We ran rVV10 on a phosphorus atom occupying a sulfur lattice site (PS) in KN2O2SF5 (P21/m, monoclinic) (1 of 4 replaced) and found that its substitution energy is -4.5 eV.
When a neutral oxygen vacancy defect (VO) in LaYO3 (P-6m2, hexagonal) (30-site supercell, all Δμ = 0 relative to the elemental phases) is calculated with PBEsol, the defect formation energy is 6.0 eV.
We ran r2SCAN on a Zr2Pt2GaSb(110) slab (I-42d, tetragonal) (t_film = 4.4 Å) and found that its computed band gap is 0.0 eV.
When Fe2NiGa (F-43m, cubic) is calculated with PBEsol, the density of states within about 0.2 eV of the Fermi level is 0.553 states/eV per atom, the mean Fermi velocity is 3.643 10⁵ m/s, the spin polarisation near the Fermi level is -11.98 %, the shear modulus (Hill average) is 72.40 GPa, the Young's modulus (Hill average) is 193.8 GPa and the elastic constant C11 is 235.2 GPa.
We ran HSE03 on an Au6GeBi2(0001) slab (P-3m1, trigonal) (t_film = 17.4 Å) and found that its density of states within about 0.2 eV of the Fermi level is 0.310 states/eV per atom.
When a MgYNi2Si2(11-20) slab (P-3m1, trigonal) (t_film = 4.0 Å) is calculated with r2SCAN, the work function is 3.9 eV.
When GaAl2P2Sb (I-4m2) is calculated with PET-OMat-S (machine-learned potential) (remark: without LO-TO splitting), the top optical phonon is 393 cm⁻¹.
We ran LDA on a VAu3(0001) slab (P63/mmc, hexagonal) (t_film = 9.2 Å) (remark: not the ground state) and found that its work function is 5.1 eV.